First-principles data

Ir(001)/baddeleyite-type HfO2(001) stack; r2SCAN+rVV10 (remark: this method failed a lab check: a work of adhesion's change between two substrates); work of separation: 2.08 J/m²; work of adhesion (at most twice the metal's surface energy): 2.08 J/m²; contact angle: 115 degrees